Calculated properties

Ta5Hf2 (I4/mmm) was studied in PET-OMAD-S (machine-learned potential), where its elastic tensor component C44 equals 35.74 GPa, its Poisson's ratio ν_H in the Hill approximation equals 0.403, its longitudinal sound speed in the polycrystalline material equals 3.275 km s⁻¹, its polycrystalline shear wave velocity equals 1.321 km s⁻¹ and its Debye temperature (elastic) equals 167.7 K.
Ir3RuSe8 (R-3) was studied in SevenNet-0 (machine-learned potential), where its elastic tensor component C44 equals 27.01 GPa, its Poisson's ratio ν_H in the Hill approximation equals 0.403, its longitudinal sound speed in the polycrystalline material equals 4.117 km s⁻¹, its polycrystalline shear wave velocity equals 1.660 km s⁻¹ and its Debye temperature (elastic) equals 210.6 K.
Within SevenNet-l3i5 (machine-learned potential), KLaFeCl6 (P312) is found to have an elastic tensor component C44 of 5.64 GPa, a Poisson's ratio ν_H in the Hill approximation of 0.353, a longitudinal sound speed in the polycrystalline material of 2.817 km s⁻¹, a polycrystalline shear wave velocity of 1.341 km s⁻¹ and a Debye temperature (elastic) of 142.3 K.
Within PET-OMat-S (machine-learned potential), WPt5 (P4/mmm) is found to have an elastic tensor component C44 of 85.70 GPa, a Poisson's ratio ν_H in the Hill approximation of 0.354, a longitudinal sound speed in the polycrystalline material of 4.165 km s⁻¹, a polycrystalline shear wave velocity of 1.977 km s⁻¹ and a Debye temperature (elastic) of 264.9 K.
half-Heusler ZrPtPb was studied in vdW-DF3-opt2, where its elastic tensor component C44 equals 59.93 GPa, its Poisson's ratio ν_H in the Hill approximation equals 0.315, its longitudinal sound speed in the polycrystalline material equals 4.080 km s⁻¹, its polycrystalline shear wave velocity equals 2.118 km s⁻¹ and its Debye temperature (elastic) equals 250.3 K.
Within SevenNet-0+D3(BJ) (machine-learned potential), ScInGaAlS6 (R3) is found to have an elastic tensor component C44 of 23.44 GPa, a Poisson's ratio ν_H in the Hill approximation of 0.323, a longitudinal sound speed in the polycrystalline material of 5.154 km s⁻¹, a polycrystalline shear wave velocity of 2.636 km s⁻¹ and a Debye temperature (elastic) of 327.7 K.
Within Stillinger-Weber (force field), CdHg2Zn2Te5 (R3m) is found to have an elastic tensor component C44 of 14.87 GPa, a Poisson's ratio ν_H in the Hill approximation of 0.331, a longitudinal sound speed in the polycrystalline material of 3.247 km s⁻¹, a polycrystalline shear wave velocity of 1.631 km s⁻¹ and a Debye temperature (elastic) of 172.5 K.
Pb2MgSn2Te5 (R-3m) was studied in PET-OMat-S (machine-learned potential), where its elastic tensor component C44 equals 27.96 GPa, its Poisson's ratio ν_H in the Hill approximation equals 0.295, its longitudinal sound speed in the polycrystalline material equals 3.075 km s⁻¹, its polycrystalline shear wave velocity equals 1.657 km s⁻¹ and its Debye temperature (elastic) equals 172.2 K.
Within MACE-MPA-0 (machine-learned potential), ScCsMo2O8 (P-3m1) is found to have an elastic tensor component C44 of 13.63 GPa, a Poisson's ratio ν_H in the Hill approximation of 0.215, a longitudinal sound speed in the polycrystalline material of 3.718 km s⁻¹, a polycrystalline shear wave velocity of 2.241 km s⁻¹ and a Debye temperature (elastic) of 265.4 K.
Within MACE-MPA-0 (machine-learned potential), Sn2Ge3SSe4 (R3m) is found to have an elastic tensor component C44 of 15.43 GPa, a Poisson's ratio ν_H in the Hill approximation of 0.295, a longitudinal sound speed in the polycrystalline material of 2.883 km s⁻¹, a polycrystalline shear wave velocity of 1.555 km s⁻¹ and a Debye temperature (elastic) of 177.2 K.
ZnZr3C2 (P63/mmc) was studied in PET-OMat-S (machine-learned potential), where its elastic tensor component C44 equals 43.81 GPa, its Poisson's ratio ν_H in the Hill approximation equals 0.274, its longitudinal sound speed in the polycrystalline material equals 5.697 km s⁻¹, its polycrystalline shear wave velocity equals 3.178 km s⁻¹ and its Debye temperature (elastic) equals 419.9 K.
Ti2ScN (R-3m) (in the unit cell of Ti2GaN) was studied in MACE-MPA-0 (machine-learned potential), where its elastic tensor component C44 equals 31.53 GPa, its Poisson's ratio ν_H in the Hill approximation equals 0.379, its longitudinal sound speed in the polycrystalline material equals 7.864 km s⁻¹, its polycrystalline shear wave velocity equals 3.471 km s⁻¹ and its Debye temperature (elastic) equals 494.5 K.
Within PET-OMat-S+D3(BJ) (machine-learned potential), SiSe2 (P-3m1) is found to have an elastic tensor component C44 of 13.03 GPa and a Poisson's ratio ν_H in the Hill approximation of 0.275.
Within PET-MAD-S 1.6 (machine-learned potential), Ti2Zr2CN3 (R-3m) is found to have an elastic tensor component C44 of 184.2 GPa, a Poisson's ratio ν_H in the Hill approximation of 0.231, a longitudinal sound speed in the polycrystalline material of 8.640 km s⁻¹, a polycrystalline shear wave velocity of 5.108 km s⁻¹ and a Debye temperature (elastic) of 756.2 K.
Within Stillinger-Weber (force field), Cd6S5Se (R3m) is found to have an elastic tensor component C44 of 36.97 GPa, a Poisson's ratio ν_H in the Hill approximation of 0.229, a longitudinal sound speed in the polycrystalline material of 4.745 km s⁻¹, a polycrystalline shear wave velocity of 2.815 km s⁻¹ and a Debye temperature (elastic) of 316.1 K.
GaAl4As2Sb3 (I-4m2) was studied in PET-OMat-S+D3(BJ) (machine-learned potential), where its elastic tensor component C44 equals 41.12 GPa, its Poisson's ratio ν_H in the Hill approximation equals 0.273, its empirically estimated Vickers hardness equals 4.787 GPa, its longitudinal sound speed in the polycrystalline material equals 4.838 km s⁻¹, its polycrystalline shear wave velocity equals 2.704 km s⁻¹ and its Debye temperature (elastic) equals 300.5 K.
Within MACE-MPA-0 (machine-learned potential), GdHgAsO (P4/nmm) is found to have an elastic tensor component C44 of 11.93 GPa, a Poisson's ratio ν_H in the Hill approximation of 0.379, a longitudinal sound speed in the polycrystalline material of 3.607 km s⁻¹, a polycrystalline shear wave velocity of 1.593 km s⁻¹ and a Debye temperature (elastic) of 199.3 K.
Within SevenNet-l3i5 (machine-learned potential), NiAgAl4 (P4/mmm) is found to have an elastic tensor component C44 of 35.91 GPa, a Poisson's ratio ν_H in the Hill approximation of 0.361, a longitudinal sound speed in the polycrystalline material of 5.406 km s⁻¹, a polycrystalline shear wave velocity of 2.518 km s⁻¹ and a Debye temperature (elastic) of 327.1 K.
Within PET-OMat-S (machine-learned potential), ZrTiV3Ir (R3m) is found to have an elastic tensor component C44 of 59.53 GPa, a Poisson's ratio ν_H in the Hill approximation of 0.359, a longitudinal sound speed in the polycrystalline material of 5.341 km s⁻¹, a polycrystalline shear wave velocity of 2.502 km s⁻¹ and a Debye temperature (elastic) of 333.9 K.
InAlPBi (P3m1) (in the unit cell of InAlPSb) was studied in DFT-PBEsol, where its elastic tensor component C44 equals 17.91 GPa, its Poisson's ratio ν_H in the Hill approximation equals 0.335, its longitudinal sound speed in the polycrystalline material equals 4.047 km s⁻¹, its polycrystalline shear wave velocity equals 2.017 km s⁻¹ and its Debye temperature (elastic) equals 224.0 K.
SrAg4Zn (P-6m2) was studied in SevenNet-0 (machine-learned potential), where its elastic tensor component C44 equals 13.57 GPa, its Poisson's ratio ν_H in the Hill approximation equals 0.373, its longitudinal sound speed in the polycrystalline material equals 3.314 km s⁻¹, its polycrystalline shear wave velocity equals 1.490 km s⁻¹ and its Debye temperature (elastic) equals 178.6 K.
fluorite-type tin dioxide was studied in vdW-DF2, where its elastic tensor component C44 equals 7.13 GPa and its Poisson's ratio ν_H in the Hill approximation equals 0.370. Experimentally, SnO2 (P42/mnm) has a Poisson's ratio of 0.29 (298 K).
MoRh2Ga (I4/mmm) was studied in MACE-MPA-0 (machine-learned potential), where its elastic tensor component C44 equals 85.71 GPa, its Poisson's ratio ν_H in the Hill approximation equals 0.345, its longitudinal sound speed in the polycrystalline material equals 5.774 km s⁻¹, its polycrystalline shear wave velocity equals 2.809 km s⁻¹ and its Debye temperature (elastic) equals 386.0 K.
Within PET-OMat-S (machine-learned potential), RuNi3Al4 (P4/mmm) is found to have an elastic tensor component C44 of 121.4 GPa, a Poisson's ratio ν_H in the Hill approximation of 0.275, a longitudinal sound speed in the polycrystalline material of 6.675 km s⁻¹, a polycrystalline shear wave velocity of 3.718 km s⁻¹ and a Debye temperature (elastic) of 532.0 K.